Simulation summary

crystal; space group; system; measured; functional; result
cubic BiSb3Sc4; Pm-3m, No. 221; -; -; GGA-PBEsol; "density 6.276 g/cm³; mean distance to the nearest neighbour 2.922 Å; lattice constant a 5.843 Å; mean distance from Sb to its 6 nearest neighbours 2.922 Å; mean distance from Bi to its 6 nearest neighbours 2.922 Å"
cubic CuNi2Si; Fm-3m, No. 225; -; -; r²SCAN; "density 8.071 g/cm³; mean distance to the nearest neighbour 2.408 Å; lattice constant a 5.561 Å; mean distance from the Cu site to its 8 nearest neighbours 2.408 Å"
cubic ordered Cd0.75Hg0.25Se; P-43m, No. 215; -; -; GGA-PBEsol; "density 6.240 g/cm³; mean distance to the nearest neighbour 2.640 Å; lattice constant a 6.102 Å; mean distance from Hg to its 4 nearest neighbours 2.658 Å; mean distance from Cd to its 4 nearest neighbours 2.637 Å"
tetragonal Ag2Sc; I4/mmm, No. 139; -; a = 3.519, c = 8.992 Å (MoSi2 type); GGA-PBEsol; "density 8.014 g/cm³; mean distance to the nearest neighbour 2.878 Å; lattice constant a 3.503 Å; lattice constant c 8.805 Å; mean distance from the Ag site to its 10 nearest neighbours 2.890 Å"
cubic ordered HgSe0.75S0.25; P-43m, No. 215; -; -; GGA-PBEsol; "density 7.910 g/cm³; mean distance to the nearest neighbour 2.600 Å; lattice constant a 6.081 Å; mean distance from S to its 4 nearest neighbours 2.567 Å; mean distance from Se to its 4 nearest neighbours 2.656 Å"
tetragonal BaClI; P4/nmm, No. 129; -; BaClI (Pnma): density 4.6 g/cm³ (Eu-doped); GGA-PBEsol; "density 4.878 g/cm³; mean distance to the nearest neighbour 3.232 Å; lattice constant a 4.913 Å; lattice constant c 8.453 Å; mean distance from the Cl site to its 4 nearest neighbours 3.076 Å"
hcp Lu; -; -; density 9800 kg/m³, or 9.8 g/cm³ (hcp), a = 3.503, c = 5.551 Å (α, hcp); GGA-PBEsol; "density 10.56 g/cm³; mean distance to the nearest neighbour 3.335 Å; lattice constant a 3.444 Å; lattice constant c 5.354 Å; mean distance from the Lu site to its 12 nearest neighbours 3.390 Å"
rhombohedral LiO2Rh; R-3m, No. 166; -; -; GGA-PBEsol; "density 5.070 g/cm³; mean distance to the nearest neighbour 1.837 Å; lattice constant a 3.146 Å; lattice constant c 16.26 Å; mean distance from the Li site to its 2 nearest neighbours 1.768 Å"
ScCuSn; F-43m; -; -; r²SCAN; "density 6.322 g/cm³; mean distance to the nearest neighbour 2.686 Å; lattice constant a 6.203 Å; mean distance from the Cu site to its 8 nearest neighbours 2.686 Å"
tetragonal ordered Zr0.25Ti0.5Hf0.25N; P4mm, No. 99; -; -; GGA-PBEsol; "density 8.263 g/cm³; mean distance to the nearest neighbour 2.105 Å; lattice constant a 3.114 Å; lattice constant c 8.738 Å; mean distance from the Hf site to its 6 nearest neighbours 2.210 Å"
cubic ordered Ba0.25Sr0.75F2; Pm-3m, No. 221; -; -; GGA-PBEsol; "density 4.554 g/cm³; mean distance to the nearest neighbour 2.524 Å; lattice constant a 5.861 Å; mean distance from Sr to its 8 nearest neighbours 2.516 Å; mean distance from Ba to its 8 nearest neighbours 2.606 Å"
body-centered tetragonal In; -; under uniaxial strain of +1.2% in the [100] direction; unstrained In (tetragonal, I4/mmm): density 7.29 g/cm³ (calculated from X-ray cell); GGA-PBEsol; density 7.450 g/cm³